{"compound": "CoGe2O7Sr2", "space_group": "P-421m, No. 113", "system": "substitutional Ga on the Co site, 1 in 4", "method": "SOGGA", "remark": "doubtful: it includes the strain energy of another functional's geometry", "substitution energy [eV]": -1.76}
{"compound": "PtAg3", "space_group": "R-3m", "system": "(11-20) surface, 5.6 Å film", "method": "HISS", "remark": "doubtful: it includes the strain energy of another functional's geometry", "surface energy [J/m²]": 1.24}